compound  symmetry  system  method  remark  result
ordered ZnGe0.5Si0.5P2  I-4  -  r²SCAN+rVV10  -  heat of formation -0.34 eV atom⁻¹
CrB-type VB  Cmcm  -  r2SCAN meta-GGA  -  bulk modulus B_0 288 GPa
BSe2Th3  C2/m  -  r²SCAN+rVV10  -  heat of formation -1.36 eV atom⁻¹
Ag5F8La  I-4m2  (100) surface  r2SCAN meta-GGA  -  surface energy γ 0.39 J/m^2
In31P32Ti  P-43m  -  r2SCAN meta-GGA  -  calculated density 4.65 g cm⁻³; energy above the lowest-energy combination of other phases 27 meV per atom; cohesive energy per atom 3.31 eV atom⁻¹
Cu2GeO3  Cc  -  B3LYP  -  V/N 13.4 Å³/atom
LaO10Sr3V3  P4/mmm  -  r2SCAN meta-GGA  -  modulus of rigidity (G) 91 GPa; Young's modulus E 231 GPa
BeHfTe  P63/mmc  -  r²SCAN+rVV10  -  total magnetic moment per atom 0.00 μB/atom
AgAlP2S6  C2  -  r²SCAN+rVV10  -  bulk modulus B_0 36 GPa
YbMgAu  Pnma  -  r2SCAN meta-GGA  -  total magnetic moment per atom 0.00 μB/atom
Na2InAlTe4  I-4  -  r²SCAN+rVV10  -  calculated density 4.14 g cm⁻³; energy above the lowest-energy combination of other phases 13 meV per atom; cohesive energy per atom 3.08 eV atom⁻¹
hexagonal Fe3Sn  -  (0001) surface  r2SCAN meta-GGA  -  surface energy γ 1.50 J/m^2
perovskite HoO3Sc  -  (121) surface  r²SCAN+rVV10  4f levels left out  semilocal electron affinity χ = E_vac − E_C 1.73 eV; ionization potential (semilocal DFT) 6.86 eV
AgMgInSe3  Cm  -  the study of doping limits (r²SCAN+rVV10, against HSE06's band edges)  -  n-type doping limit below the conduction band minimum 0.02 eV; lowest Fermi level attainable by p-type doping, referenced to the VBM 0.27 eV
YGe3  Cmcm  -  RPBE  -  H adsorption energy (RPBE) -0.08 eV
Ba2HfTiO6  P4mm  (100) surface  r2SCAN meta-GGA  -  surface energy γ 1.38 J/m^2